formula & symmetry & functional & remark & result \\
\hline
Co$_{4}$PtGa$_{5}$ & P4/mmm, no. 123 & r²SCAN & - & net magnetic moment 0.0 μB per atom \\
Na$_{3}$Ag$_{2}$AuS$_{3}$ & Pnma, no. 62 & r2SCANh & - & formation energy -0.8 eV per atom \\
RuC$_{2}$O$_{2}$F$_{2}$ & Cmce, no. 64 & HSE & - & calculated least direct gap 3.25 eV \\
2H-AlP & - & r²SCAN & - & net magnetic moment 0.0 μB per atom \\
Ca$_{2}$Mg$_{2}$Cu$_{3}$Zn$_{12}$ & R-3m, no. 166 & r²SCAN & - & density 6.11 g/cm³; energy above competing phases 14 meV/atom; cohesive energy 2.17 eV/atom; states at Fermi level 0.33 per eV per atom \\
BaSn$_{5}$S$_{6}$ & Pmn2$_{1}$, no. 31 & r2SCAN+rVV10 & - & volume 26 Å³ per atom \\
(01-12)-oriented Ho$_{6}$WN$_{6}$F$_{6}$ surface & R-3, no. 148 & r²SCAN & perhaps lowered by a distortion & surface energy 1.0 J/m² \\
MgCdTeSe & R3m, no. 160 & r2SCAN+rVV10 & - & net magnetic moment 0.0 μB per atom \\